Calculated properties

r2SCAN meta-GGA run on Sr3AuPO2 (space group #25) finished: mean atomic volume = 20.0 Å³ per atom
r2SCAN meta-GGA run on Ni2Pd2Pt (space group R-3m) finished: magnetic moment = 0.00 μ_B/atom